Simulation summary

crystal & case & functional & remark & lg of the substrate-to-substrate uptake rate ratio, Ru(0001) divided by SiO₂, T = 150 °C & lg of the substrate-to-substrate uptake rate ratio, Ru(0001) divided by SiO₂, T = 250 °C \\
\hline
bare Ru(0001) versus amorphous SiO2 with 4.1 OH per nm² & initial uptake of (2,4-dimethylpentadienyl)(ethylcyclopentadienyl)ruthenium after the inhibitor butylphosphonic acid (100 Pa; a full layer wherever it stays), precursor at 10 Pa & transition-state theory on optB88-vdW//r2SCAN+rVV10 (no better than guessing on published processes) & r2SCAN+rVV10 missed its lab check on sticking probabilities; first steps on ideal surfaces, not a film's selectivity; one patch of a glass that a learned potential made; the slab has a lower form; this approach missed its lab check on selectivity; uptake on Ru(0001) may be too low; uptake on SiO2 is rough & -68.6 & -54.7 \\